Calculated properties

tetragonal Mn6FePtN2 (P4/mmm) / PET-OMat-S (machine-learned potential) / wavenumber of the lowest-lying optical phonon at the Brillouin zone centre (negative if imaginary): 79.83 cm-1
WO3 (Pm-3m), +0.8% uniaxial strain along [001] / PBEsol / wavenumber of the lowest-lying optical phonon at the Brillouin zone centre (negative if imaginary): -311.2 cm-1
hexagonal LaH2Cl (P6/mmm) / PET-OMAD-S (machine-learned potential) / wavenumber of the lowest-lying optical phonon at the Brillouin zone centre (negative if imaginary): -48.57 cm-1
WC-type tungsten mononitride, -1.6% uniaxial strain along [1-100] / PBE / wavenumber of the lowest-lying optical phonon at the Brillouin zone centre (negative if imaginary): 448.4 cm-1
matlockite (PbFCl) (P4/nmm) / PBE / wavenumber of the lowest-lying optical phonon at the Brillouin zone centre (negative if imaginary): 37.53 cm-1
MoSSe (P-6m2), +4.5% shear strain between [11-20] and [1-100] / SevenNet-0+D3(BJ) (machine-learned potential) / wavenumber of the lowest-lying optical phonon at the Brillouin zone centre (negative if imaginary): 18.03 cm-1
orthorhombic SiGe (Pmma) / PBEsol / wavenumber of the lowest-lying optical phonon at the Brillouin zone centre (negative if imaginary): 92.39 cm-1
trigonal MnFe2Ni (P3m1) / SevenNet-0 (machine-learned potential) / wavenumber of the lowest-lying optical phonon at the Brillouin zone centre (negative if imaginary): 116.5 cm-1
quartz-type beryllium fluoride (P3_121) / PBE / wavenumber of the lowest-lying optical phonon at the Brillouin zone centre (negative if imaginary): 85.36 cm-1 / average ε∞: 1.788 / directionally averaged long-wavelength refractive index: 1.337 / signed birefringence (nε − nω): 0.003 [observed: BeF2 (phase not stated): refractive index 1.33 (at 590 nm)]
tetragonal Al3PAs2 (I-4m2) / PBEsol / wavenumber of the lowest-lying optical phonon at the Brillouin zone centre (negative if imaginary): 87.95 cm-1 / average ε∞: 9.120 / directionally averaged long-wavelength refractive index: 3.020
tetragonal HfZr2SiO8 (I-42m) / PET-OMat-S (machine-learned potential) / wavenumber of the lowest-lying optical phonon at the Brillouin zone centre (negative if imaginary): 120.8 cm-1
tetragonal Mg2ZrHfO6 (P4/mmm) / PBE / wavenumber of the lowest-lying optical phonon at the Brillouin zone centre (negative if imaginary): -298.8 cm-1
PtTe2 (platinum ditelluride), 2D slab, +4% biaxial strain in its plane / PBEsol / wavenumber of the lowest-lying optical phonon at the Brillouin zone centre (negative if imaginary): 126.0 cm-1
SbGaAs2 (P-4m2) / PET-MAD-S 1.6 (machine-learned potential) / wavenumber of the lowest-lying optical phonon at the Brillouin zone centre (negative if imaginary): 47.11 cm-1
orthorhombic Ag2CuSb (Pmn2_1) / PET-OMAD-S (machine-learned potential) / wavenumber of the lowest-lying optical phonon at the Brillouin zone centre (negative if imaginary): 50.47 cm-1
rhombohedral Al2SbBi (R3m) / PBEsol+D3 / wavenumber of the lowest-lying optical phonon at the Brillouin zone centre (negative if imaginary): 38.83 cm-1
antiperovskite tetramanganese nitride / PET-OMat-S (machine-learned potential) / wavenumber of the lowest-lying optical phonon at the Brillouin zone centre (negative if imaginary): 99.12 cm-1
CuAu-ordered Ga2PAs / PBEsol / wavenumber of the lowest-lying optical phonon at the Brillouin zone centre (negative if imaginary): 85.41 cm-1
LiCuH2 (I-42d) / MACE-MPA-0 (machine-learned potential) / wavenumber of the lowest-lying optical phonon at the Brillouin zone centre (negative if imaginary): 104.4 cm-1
orthorhombic PbPd3Se4 (Pmmm) / MACE-MPA-0 (machine-learned potential) / wavenumber of the lowest-lying optical phonon at the Brillouin zone centre (negative if imaginary): -39.83 cm-1
KHgAs3O6 (R3) / MACE-MPA-0 (machine-learned potential) / wavenumber of the lowest-lying optical phonon at the Brillouin zone centre (negative if imaginary): 48.89 cm-1
tetragonal K2HF (P4/mmm) / PBEsol / wavenumber of the lowest-lying optical phonon at the Brillouin zone centre (negative if imaginary): 91.85 cm-1 / average ε∞: 2.404 / directionally averaged long-wavelength refractive index: 1.550 / signed birefringence (nε − nω): -0.010
rhombohedral Hg2AsBr (R3m), on the lattice of Hg2AsI / LDA / wavenumber of the lowest-lying optical phonon at the Brillouin zone centre (negative if imaginary): 17.51 cm-1
tetragonal Ta3Mo3N4 (P4mm), +1% uniaxial strain along [110] / PBE / wavenumber of the lowest-lying optical phonon at the Brillouin zone centre (negative if imaginary): 71.09 cm-1
CsAlMo2O8 (P-3m1) / PBEsol / wavenumber of the lowest-lying optical phonon at the Brillouin zone centre (negative if imaginary): 14.63 cm-1 / average ε∞: 2.972 / directionally averaged long-wavelength refractive index: 1.724 / signed birefringence (nε − nω): -0.042
cubic Ge3N4 (germanium(IV) nitride) (I-43d) / PBEsol / wavenumber of the lowest-lying optical phonon at the Brillouin zone centre (negative if imaginary): 138.8 cm-1
CoPd3Ge2 (Amm2) / PET-OMat-S (machine-learned potential) / wavenumber of the lowest-lying optical phonon at the Brillouin zone centre (negative if imaginary): 62.28 cm-1
hexagonal SiGe3 (P-6m2), +2% uniaxial strain along [1-100] / LDA / wavenumber of the lowest-lying optical phonon at the Brillouin zone centre (negative if imaginary): 52.35 cm-1
tetragonal stannous oxide, +1.2% biaxial strain in the (001) plane / PBE+D3(BJ) / wavenumber of the lowest-lying optical phonon at the Brillouin zone centre (negative if imaginary): 108.8 cm-1
cubic LiTi2Se4 (Fd-3m) / MACE-MPA-0 (machine-learned potential) / wavenumber of the lowest-lying optical phonon at the Brillouin zone centre (negative if imaginary): -36.31 cm-1
rhombohedral Zn2HfPbO6 (R3) / SevenNet-l3i5+D3(BJ) (machine-learned potential) / wavenumber of the lowest-lying optical phonon at the Brillouin zone centre (negative if imaginary): 87.24 cm-1
cubic LiRh2As (Fm-3m), at 12 GPa / r2SCAN / wavenumber of the lowest-lying optical phonon at the Brillouin zone centre (negative if imaginary): 189.7 cm-1